| Compound | Symmetry | Case | Theory | Remark | Average Poisson strain [%] |
|---|---|---|---|---|---|
| BaSrTi2O6 (barium strontium titanium oxide) | P4/mmm, #123 | -1.5% uniaxial deformation along [001] | DFT-PBE | - | 0.386 |
| Ca2NCl | R-3m | -3% uniaxial strain along [0001] | DFT-PBEsol | - | 0.595 |
| delafossite RhCuO2 | - | +1.6% uniaxial deformation along [1-100] | DFT (r2SCAN) | - | -0.435 |
| Ga5AlN6 (gallium aluminum nitride) | R3, #146 | -0.8% uniaxial deformation along [0001] | DFT-PBE | - | 0.152 |
| intermetallic Fe3Pt2Ni3 | P4mm, #99 | -1.5% uniaxial deformation along [110] | DFT-PBEsol | - | 0.424 |
| Ga5As2Sb3 | R3m, #160 | -3% uniaxial deformation along [0001] | DFT-PBE | - | 0.633 |
| La2MnCoSi2 (lanthanum manganese cobalt silicide) | P-4m2, #115 | +1.2% uniaxial deformation along [110] | DFT-PBEsol | doubtful | -0.323 |
| CdGeS2 | I4/mcm, #140 | +2.25% uniaxial deformation along [001] | PBE+D3(BJ) | - | -0.595 |
| Al3GaS6 (aluminum gallium sulfide) | R3, #146 | +0.75% uniaxial deformation along [0001] | DFT-PBE | - | -0.158 |
| HfSiC2 | P6_3mc, #186 | -3% uniaxial deformation along [11-20] | DFT-PBEsol | - | 0.801 |
| tetrataenite (FeNi) | - | -1.6% uniaxial deformation along [001] | DFT-PBEsol | - | 0.598 |
| GaAlP2 | P3m1 | -1.5% uniaxial strain along [11-20] | DFT-PBE | - | 0.335 |